Calculated properties

Rb₄OBr₂ (I4/mmm, #139), mobile holes (h⁺) / r2SCAN + SOC (remark: The undoped crystal's own electrons and holes change the coefficient by 10 μV/K or more up to 10¹⁹ per cm³ at 900 K, and the second set's often at heavier doping and lower temperature too. Those values hang on the gap, and on giving electrons and holes the same relaxation time. r2SCAN usually makes a gap too narrow. HSE06 gives these bands a gap of 1.71 eV) / (PF/τ)_max (300 K): 27 ×10¹⁰ W/(m K² s) / (PF/τ)_max (600 K): 50 ×10¹⁰ W/(m K² s) / (PF/τ)_max (900 K): 62 ×10¹⁰ W/(m K² s)